the reaction Zr(cyclo[CCHCHCHCH])CpCl2* → ZrCpCl2* + cyclo[CCHCHCHCH]* on Al-terminated D023-ZrAl3(110) was studied in rev-vdW-DF2 (remark: this method missed its lab check), where its activation barrier from the adsorbed reactant equals 0.38 eV.
Within RPBE//rev-vdW-DF2, cyclo[CH(SiCl3)CHCHCHCH]* -> (Cp)* + SiCl3* on Si-terminated Mo5Si3(110) is found to have an activation barrier from the adsorbed reactant of 2.27 eV and an energy of the transition state relative to the gas-phase reactant of 1.98 eV.